According to r²SCAN, Y2IrZn [Fm-3m] has a nearest neighbours (Y–Ir) of 3.01 Å and a nearest neighbours (Y–Zn) of 3.01 Å. At the r²SCAN level, monoclinic Pd2CuAg2 [C2/c] shows a nearest neighbours (Pd–Pd) of 2.69 Å, a nearest neighbours (Pd–Cu) of 2.71 Å and a nearest neighbours (Cu–Ag) of 2.73 Å. According to r2SCAN+U, Y4Ni3FeO12 [P-1] has a nearest neighbours (Fe–O) of 1.92 Å, a nearest neighbours (Ni–O) of 1.93 Å and a nearest neighbours (Y–O) of 2.24 Å. According to r²SCAN, orthorhombic TiCo3Zn2 [Cmmm] has a nearest neighbours (Co–Zn) of 2.48 Å and a nearest neighbours (Ti–Co) of 2.49 Å. According to r2SCAN+rVV10, monoclinic Cs4AgAuAs2 [C2/m] has a nearest neighbours (Au–As) of 2.50 Å, a nearest neighbours (Ag–As) of 2.53 Å and a nearest neighbours (Cs–As) of 3.70 Å. According to r²SCAN, triclinic KSnO2 [P-1] has a nearest neighbours (Sn–O) of 2.04 Å and a nearest neighbours (K–O) of 2.61 Å. According to r²SCAN, RbHg2ScF8 [P-1] has a nearest neighbours (Sc–F) of 1.99 Å, a nearest neighbours (Hg–F) of 2.11 Å and a nearest neighbours (Rb–F) of 2.71 Å. At the r²SCAN level, tetragonal RbK2RuO4 [I-4] shows a nearest neighbours (Ru–O) of 1.82 Å, a nearest neighbours (K–O) of 2.59 Å and a nearest neighbours (Rb–O) of 2.74 Å. At the r²SCAN level, tetragonal Hf8Pd3Zn [P4/mmm] shows a nearest neighbours (Hf–Pd) of 2.87 Å and a nearest neighbours (Hf–Zn) of 2.89 Å. According to r²SCAN, ScAuIn2 [P4/mmm] has a nearest neighbours (Au–In) of 3.08 Å and a nearest neighbours (Sc–In) of 3.08 Å. According to r2SCAN+rVV10, monoclinic ZnPSeS2 [C2/m] has a nearest neighbours (P–S) of 2.03 Å, a nearest neighbours (P–Se) of 2.19 Å and a nearest neighbours (Zn–S) of 2.55 Å. At the r²SCAN level, NiIrGa [C2/m] shows a nearest neighbours (Ir–Ga) of 2.54 Å, a nearest neighbours (Ni–Ga) of 2.57 Å and a nearest neighbours (Ni–Ni) of 2.58 Å.